First-principles data

D1a WNi$_4$; vdW-DF (remark: doubtful: it includes the strain energy of another functional's geometry); formation energy per atom: -0.04 eV/atom
In1 N3 Sc2 (10$\bar{1}$0) [No. 164], film thickness 8.4 Å; DFT (r2SCAN); surface energy γ: 3.05 J/m^2
zinc-blende CdS (110), film thickness 16.8 Å; DFT (PBE); surface energy γ: 0.35 J/m^2
face-centered tetragonal In (100), film thickness 7.7 Å; DFT (r2SCAN); surface energy γ: 0.39 J/m^2; vs measured: In (I4/mmm): mean surface energy 0.63 J/m² (generally measured just below melting point)
Al1 Ga1 P2 [No. 8], V$_\text{Al}^{0}$ defect (site 3 of 3), 36 atoms per supercell, pure elements as reference; DFT (PBEsol); E$_f$: 4.83 eV
BiSb5Te9 [Cm], sheet, 2 layers; rev-vdW-DF2; ionization energy: 5.01 eV
Co3 Cu2 (001) [No. 12], film thickness 7.9 Å; SevenNet-l3i5 (machine-learned potential); surface energy γ: 1.95 J/m^2
Na4Br3F [Pm-3m]; DFT (PBE); conduction-band effective mass: 0.37 m0